WC predicts that LaGaGe (space group I41md, tetragonal) has a density of states N(E) averaged over approximately EF ± 0.2 eV of 0.352 states/eV per atom.
DFT-LDA gives CoNiGeSi (space group P21, monoclinic) (-1.5% equibiaxial strain in (010), other strain components zero) a density of states N(E) averaged over approximately EF ± 0.2 eV of 0.458 states/eV per atom.
DFT-LDA gives CrMnSe2 (space group P-3m1) (at 2.5 GPa) (remark: not the ground state; doubtful: it relaxed to a cell whose proportions differ from the given one's by over 8%) a density of states N(E) averaged over approximately EF ± 0.2 eV of 1.228 states/eV per atom, a Fermi velocity averaged over the Fermi surface of 2.054 10⁵ m/s, a spin polarisation of the electronic states near the Fermi level of 16.38 % and a maximum local spin moment of 1.907 Bohr magnetons.
LDA (VWN) gives WMo2CrN4 (space group P3m1, trigonal) (-0.5% (0001) biaxial strain) (remark: doubtful) a density of states N(E) averaged over approximately EF ± 0.2 eV of 0.493 states/eV per atom.
r2SCAN meta-GGA gives TiMo3CN3 (space group P3m1, trigonal) (+2.25% shear, axes [1-100] and [0001]) a density of states N(E) averaged over approximately EF ± 0.2 eV of 0.309 states/eV per atom, a ΔE vs. the undeformed cell of 3.729 meV atom⁻¹ and a shearing stress of 5.266 GPa.
AM05 gives CuF (space group I4/mmm, tetragonal) a density of states N(E) averaged over approximately EF ± 0.2 eV of 0.630 states/eV per atom, a Fermi velocity averaged over the Fermi surface of 1.842 10⁵ m/s and a maximum local spin moment of 0.000 Bohr magnetons.
revPBE gives L12 TiPd3 (space group Pm-3m, cubic) (remark: doubtful) a density of states N(E) averaged over approximately EF ± 0.2 eV of 0.381 states/eV per atom.
DFT (PBEsol) predicts that BaCo2As2 (space group I4/mmm, tetragonal) has a density of states N(E) averaged over approximately EF ± 0.2 eV of 0.940 states/eV per atom, a maximum local spin moment of 0.046 Bohr magnetons and a spin polarisation of the electronic states near the Fermi level of 7.78 %.
PBE+D2 predicts that B2 NiAl (space group Pm-3m, cubic) (pressurized to 12 GPa) has a density of states N(E) averaged over approximately EF ± 0.2 eV of 0.386 states/eV per atom and a Fermi velocity averaged over the Fermi surface of 7.664 10⁵ m/s.
DFT (PBE) predicts that HfV2MoN4 (space group P2/m, monoclinic) has a density of states N(E) averaged over approximately EF ± 0.2 eV of 0.423 states/eV per atom.
revPBE+D3(BJ) predicts that Bi3Se4 (space group R-3m, rhombohedral) (under uniaxial strain of -0.8% in the [11-20] direction) has a density of states N(E) averaged over approximately EF ± 0.2 eV of 0.390 states/eV per atom.
SCAN predicts that VNiSi (space group F-43m, cubic) has a density of states N(E) averaged over approximately EF ± 0.2 eV of 1.032 states/eV per atom, a Fermi velocity averaged over the Fermi surface of 1.731 10⁵ m/s, a spin polarisation of the electronic states near the Fermi level of 91.35 % and a maximum local spin moment of 0.874 Bohr magnetons.
DFT (PBEsol) predicts that MgZnGeSb2 (space group P-6m2) (at 0.5 GPa) has a density of states N(E) averaged over approximately EF ± 0.2 eV of 0.380 states/eV per atom.
DFT-LDA predicts that Re2Si (space group P63/mmc) has a density of states N(E) averaged over approximately EF ± 0.2 eV of 0.959 states/eV per atom.
DFT (PBEsol) gives NbMo (space group R-3m, rhombohedral) a density of states N(E) averaged over approximately EF ± 0.2 eV of 0.861 states/eV per atom and a Fermi velocity averaged over the Fermi surface of 6.047 10⁵ m/s.
DFT (PBE) predicts that V2WC3 (space group I4/mmm, tetragonal) has a density of states N(E) averaged over approximately EF ± 0.2 eV of 0.526 states/eV per atom.